Calculated properties

Compound & System & Functional & Remark & Ionisation energy of occupied level 14, counted from the highest, degenerate levels grouped [eV] & Ionisation energy of occupied level 15, counted from the highest, degenerate levels grouped [eV] & Ionisation energy of occupied level 16, counted from the highest, degenerate levels grouped [eV] \\
\hline
gaseous InMe2(NMe2) & name: (dimethylamido)dimethylindium & G0W0@ωB97X-D3(BJ)//ωB97X-D3(BJ) & not checked against measurements & 23.7 & 23.8 & 26.8 \\